Crystal	Space group	Case	Theory	Formation energy from the elements [eV/atom]
monoclinic KRb2Ag3O6	C2/m	C2/m order with 67% unlike pairs	MACE-MPA-0 (machine-learned potential)	-0.76